DFT results

compound & system & functional & remark & core-level Ge 3d5/2 binding energy (from the vacuum level of the adsorbate-free surface, calibrated to one measured line) [eV] & core-level Ge 3d5/2 binding-energy shift (relative to the substrate's own line) [eV] \\
\hline
Ge(100)-(2×1) with one OH and one H coadsorbed on each dimer in a non-alternating arrangement along the row & surface Ge atom (bonded to O and 2 Ge, and to F of the adsorbate; 1.5 Å below the adsorbate-free surface's top heavy atom) beside reacted NF3 (split into F2N (on Ge) and F (on Ge)), surface coverage 0.78 nm⁻² & HSE06 ΔSCF on r²SCAN+rVV10 geometries & a 3p hole stands in for the 3d one; other products may be lower & 35.10 & 1.15 \\